Computed values

crystal	case	method	remark	result
bare copper(111)	reaction [C6H5N]H* + Al(iBu)3 → [C6H5N]Al(iBu)2* + isobutane (Al(iBu)3 = triisobutylaluminium) at a full inhibitor layer of aniline (bound by aniline → C6H6N* + ½ H2; 5.4 per nm²), 1.48 nm² periodic slab model	rev-vdW-DF2//r2SCAN+rVV10	not checked against measurements; a lower path may exist; from a constrained structure, not a true saddle	apparent activation energy relative to the separated reactants 6.01 eV; surface reaction barrier starting from the adsorbed state 6.64 eV
GaN(0001) with 0.75 ML OH + 0.25 ML H2O on the surface Ga atoms	reaction O-H* + Ru(tmm)(CO)3 → O-Ru(CO)3(tmm·H)* (Ru(tmm)(CO)3 = tricarbonyl(trimethylenemethane)ruthenium), 1.05 nm² slab cell, gas phase at 10 Pa	transition-state theory on ωB97M-V//r2SCAN+rVV10	r2SCAN+rVV10 missed its lab check on sticking probabilities; includes a surface proton's move; other bonds change too; the polar slab has an unscreened field; the product can fall back, so it assumes a further step that takes 1 s; the slab has a lower form; with estimated vibrations	log10 of net reaction events per site per second at 150 °C, disregarding competing reactions -12.9; log10 of net reaction events per site per second at 250 °C, disregarding competing reactions -13.1; log10 of net reaction events per site per second at 350 °C, disregarding competing reactions -13.3; log10 of net reaction events per site per second at 450 °C, disregarding competing reactions -13.4
bare ruthenium(0001)	bis(ethylcyclopentadienyl)ruthenium adsorbed on a full inhibitor layer of p-toluidine (bound by toluidine → C7H8N* + ½ H2; 1.9 per nm²), less one molecule per cell,, 1.57 nm² slab cell, gas phase at 10 Pa	transition-state theory on rev-vdW-DF2//r2SCAN+rVV10	not checked against measurements; with estimated vibrations	log10 of the equilibrium fractional coverage by the intact molecule at 250 °C, ignoring reactions 0.0
non-crystalline HfO2 with 6.7 surface OH groups per square nanometer	ZrCl4 adsorbed on a full inhibitor layer of (dimethylamino)trimethylsilane (bound by SiMe3(NMe2) + H* → SiC3H9* + C2H7N; 2.5 per nm²), 1.19 nm² periodic slab model	transition-state theory on rev-vdW-DF2//r2SCAN+rVV10	not checked against measurements; one patch of a glass that a learned potential made; with estimated vibrations	Arrhenius activation energy of molecular desorption at 250 °C 0.77 eV; log10[k_des,mol (s⁻¹)] at 150 °C 9.8; log10[k_des,mol (s⁻¹)] at 250 °C 11.6; log10[k_des,mol (s⁻¹)] at 350 °C 12.8